{"compound": "NbWTiC3", "space_group": "P3m1", "system": "on the lattice of NbWSiC3", "method": "PBEsol", "remark": "without LO-TO splitting", "maximum zone-center phonon frequency (no LO-TO splitting) [cm-1]": 756}
{"compound": "Nb₂MoPd", "space_group": "P4/mmm, no. 123", "method": "HSE06", "min. optical phonon freq. at Γ (imag. as negative) [cm-1]": 130.4}
{"compound": "KSnH", "space_group": "Ama2, no. 40", "system": "(001) biaxial strain, ε = -1%", "method": "HSE06", "calculated band gap [eV]": 0.92}
{"compound": "Rb₂MgI₃Cl", "space_group": "Immm, no. 71", "method": "LDA", "average ε∞": 3.317, "static refractive index n(0) averaged over directions": 1.821}
{"compound": "K₂HfF₄Cl₂", "space_group": "C2/m, no. 12", "method": "PBEsol", "remark": "doubtful: two programs disagree under PBEsol", "electron effective mass m* [m_0]": 2.99}
{"compound": "Ga2Al2P3Sb", "space_group": "R3m", "system": "+4.5% shear strain between [0001] and [1-100]", "method": "GW (G0W0@HSE06)", "calculated band gap [eV]": 1.20}
{"compound": "Rb₂CdF₂I₂", "space_group": "I4/mmm, no. 139", "method": "r2SCAN+D3(BJ)", "volume per atom [Å^3/atom]": 27.9}
{"compound": "LiMgPtBi", "space_group": "F-43m", "method": "r2SCAN", "DOS near EF (about ±0.2 eV) [states/eV per atom]": 0.166, "mean Fermi velocity ⟨vF⟩ [10⁵ m/s]": 7.023, "G_Hill [GPa]": 20.65, "VRH-averaged elastic modulus E [GPa]": 57.19, "C11 [GPa]": 95.85, "C12 [GPa]": 75.83}
{"compound": "IrCu", "space_group": "R-3m, no. 166", "method": "PBEsol", "volume per atom [Å^3/atom]": 12.9}
{"compound": "ZrTi", "space_group": "P-6m2, no. 187", "system": "m/n superlattice, m = 1, n = 1", "method": "HSE06", "calculated band gap [eV]": 0.00}
{"compound": "CdZn₃S₂Se₂", "space_group": "P3m1, no. 156", "method": "PET-OMAD-S (machine-learned potential)", "C44 [GPa]": 21.09, "isotropic Poisson ratio (VRH)": 0.327, "polycrystalline longitudinal sound velocity [km/s]": 4.428, "transverse sound velocity vt of the polycrystalline aggregate [km/s]": 2.245, "Debye temperature (elastic) [K]": 266.8}
{"compound": "CdZnSe2", "space_group": "I-42d", "method": "PBEsol", "remark": "without LO-TO splitting", "maximum zone-center phonon frequency (no LO-TO splitting) [cm-1]": 217}
{"compound": "LaInOTe2", "space_group": "Pca21", "system": "on the lattice of LaGaOTe2", "method": "PBEsol", "maximum phonon frequency at Γ (simulation cell) [cm-1]": 455.7}
{"compound": "Ge₅Se₄Te", "space_group": "I4/mmm, no. 139", "method": "PBEsol", "volume per atom [Å^3/atom]": 22.4}
{"compound": "Ru₃CdSiGe", "space_group": "I4/mmm, no. 139", "system": "same cell size and shape as Ru₃ZnSiGe", "method": "BEEF-vdW", "DOS near EF (about ±0.4 eV) [states/eV per atom]": 0.585}
{"compound": "WNb₂CN₂", "space_group": "Amm2, no. 38", "method": "LAK", "calculated band gap [eV]": 0.00}
{"compound": "MgZn4S4Te", "space_group": "R3m", "system": "on the lattice of CdZn4S4Te", "method": "r2SCAN+rVV10", "calculated direct band gap [eV]": 0.688}
{"compound": "TaAuNi2", "space_group": "I4/mmm", "method": "MACE-MPA-0 (machine-learned potential)", "C44 [GPa]": 137.3, "isotropic Poisson ratio (VRH)": 0.326, "polycrystalline longitudinal sound velocity [km/s]": 4.843, "transverse sound velocity vt of the polycrystalline aggregate [km/s]": 2.460, "Debye temperature (elastic) [K]": 338.4}
{"compound": "RbYIn₂I₆", "space_group": "R3, no. 146", "method": "PBEsol", "volume per atom [Å^3/atom]": 45.5}
{"compound": "Ga2S2Te", "space_group": "I41md", "system": "+3% uniaxial strain along [100], other dimensions held", "method": "HSE03", "calculated direct band gap [eV]": 2.773}
{"compound": "EuCa₂Zn₂", "space_group": "Cmmm, no. 65", "method": "HSE06", "calculated band gap [eV]": 0.00}
{"compound": "Mg2AlNbO6", "space_group": "Fm-3m", "method": "HSE06", "median of the optical transition energies [eV]": 10.02}
{"compound": "SrMgS2O8", "space_group": "R-3", "method": "SevenNet-0 (machine-learned potential)", "formation enthalpy [eV/atom]": -2.11}
{"compound": "AuSO₄", "space_group": "I-4, no. 82", "method": "PBEsol", "calculated band gap [eV]": 0.00}